r²SCAN+rVV10 gives ZnIn2Te4(100) on top of ZnGa2O4(100) an interfacial work of separation of 1.10 J/m2, a shortest interatomic distance across the interface of 2.08 Å and an interfacial dipole of 0.126 eV.
r²SCAN+rVV10 with HSE06 band edges gives Pm-3m TiRu(100) on P63mc AlN(10-10), fit 2 (remark: this method failed a lab check: a barrier's change between two metals on one substrate) a φBn of 3.15 eV and a φBp of 2.49 eV.
r²SCAN+rVV10 gives cubic ZnS(100) on top of CaMnO3(010) an interfacial work of separation of 1.47 J/m2, a shortest interatomic distance across the interface of 2.02 Å and an interfacial dipole of -0.965 eV.
r²SCAN+rVV10 with HSE06 band edges predicts that Au(100) on a Ho2O3(110) substrate (remark: this method failed a lab check: a barrier's change between two metals on one substrate; 4f levels left out) has a φBn of 3.08 eV and a φBp of 2.46 eV.
r²SCAN+rVV10 gives Ti5Te4(100) on top of LaPt2(100) an interfacial work of separation of 1.43 J/m2, a shortest interatomic distance across the interface of 2.52 Å and a work function difference (Ti5Te4 minus LaPt2) of 1.34 eV.
r²SCAN+rVV10 predicts that NbAs2(001) on top of MgGeO3(010) has a shortest interatomic distance across the interface of 2.21 Å and an interfacial dipole of 0.442 eV.
r²SCAN+rVV10 predicts that ScPt(110) on top of Nb(110) has an interfacial work of separation of 3.67 J/m2, a shortest interatomic distance across the interface of 2.80 Å and a work function difference (ScPt minus Nb) of -1.03 eV.
r²SCAN+rVV10 with HSE06 band edges predicts that monolayer WSe2 on Re(0001) (remark: this method failed a lab check: a barrier's change between two contacts, against spectra) has a φBn of 0.689 eV and a φBp of 1.06 eV.